[r2SCAN+rVV10//rev-vdW-DF2] H2O adsorbed on Rh(211) precovered with 1.7 (EtCp) per nm², 1.78 nm² cell (remark: the same calculation in rev-vdW-DF2 missed its lab check on clean surfaces; the slab's lower magnetic state isn't used): ΔE_ads (negative for stable adsorption) = -0.73 eV
[RPBE//rev-vdW-DF2] chd adsorbed on Mo(110) precovered with 1.7 PhEt per nm², 1.75 nm² cell, PhEt: ethylbenzene, chd: 1,3-cyclohexadiene (remark: the same calculation in rev-vdW-DF2 missed its lab check on clean surfaces; the search may have missed a lower arrangement of the layer): ΔE_ads (negative for stable adsorption) = -0.24 eV
[r2SCAN+rVV10//rev-vdW-DF2] SiF4* on Ir(100) (remark: the same calculation in rev-vdW-DF2 missed its lab check): ΔE_ads (negative for stable adsorption) = -0.32 eV, formation energy relative to HF(g), SiH4(g) and H2(g) = -5.85 eV